First-principles data

When a free-standing (100) nanofilm (thickness 1.28 nm) of Ni1 Si1 in Pnma (20 atomic layers, Si termination top and bottom, bulk-truncated d12(Si–Ni) = 0.87 Å, ordered N adatoms (5.4 nm⁻²) on the top face only) is calculated with DFT (r2SCAN) (remark: partly reconstructed from the ideal cut; magnetic here, unlike the bulk, perhaps spuriously), the z(N) − z(highest film atom) is 0.35 Å, the smallest N adatom–Si nearest-neighbour separation is 1.79 Å and the smallest N adatom–Ni nearest-neighbour separation is 1.97 Å.